DFT results

InGaAsP (space group P-4m2), uniaxial [001] strain of +0.75%; HISS; lowest zone-centre optic mode frequency (negative when imaginary): 58.90 cm⁻¹
K2PbI4 (space group C2/m); MACE-MPA-0 (machine-learned potential); lowest zone-centre optic mode frequency (negative when imaginary): 31.87 cm⁻¹
ZrPdCuSn (space group F-43m); HSE06; lowest zone-centre optic mode frequency (negative when imaginary): 112.7 cm⁻¹
AlB4N5 (space group I-4m2), uniaxial [110] strain of -1%; PBEsol; lowest zone-centre optic mode frequency (negative when imaginary): 240.5 cm⁻¹; average κ_L at 300 K: 253.9 W m⁻¹ K⁻¹; κ_L perpendicular to c at 300 K: 313.3 W m⁻¹ K⁻¹; κ_l,avg (300 K, no isotope scattering): 294.5 W m⁻¹ K⁻¹
Cs2PbCl2At2 (space group I4/mmm); LDA; lowest zone-centre optic mode frequency (negative when imaginary): 20.67 cm⁻¹
Rb2MgCl2Br2 (space group I4/mmm); PBEsol; lowest zone-centre optic mode frequency (negative when imaginary): 47.22 cm⁻¹; relative permittivity ε_r (electronic contribution, averaged over directions): 2.867; static refractive index n(0) averaged over directions: 1.693; extraordinary minus ordinary refractive index: 0.007
hexagonal MnCoGe (space group P63/mmc), +3% uniaxial strain along [11-20]; r2SCAN; lowest zone-centre optic mode frequency (negative when imaginary): -73.98 cm⁻¹
Sc3Zr2TiCo6 (space group Cmmm), under biaxial strain of -2.4% in the (001) plane; PBEsol; lowest zone-centre optic mode frequency (negative when imaginary): 104.3 cm⁻¹